| formula | case | functional | remark | overall reaction energy from the free gas molecule and guest-free glass to the product (negative if downhill) [eV] |
|---|---|---|---|---|
| amorphous-phase Zr2Al2O7 | reaction Zr-O + H2O → Zr-OH + H-O of one molecule with one Zr-O bond, at one 2.06 Å bond picked as typical, with the attacked Zr bonded to 8 O, and the leaving O to 3 Zr at angles of 111° and 121° to the bond | rev-vdW-DF2 on r2SCAN+rVV10 geometries | the same calculation in r2SCAN+rVV10 missed its lab check on reaction energies; a learned potential made the glass; other bonds change too; the search is unsure in glasses with a metal; the attacked bond doesn't fully break | 1.62 |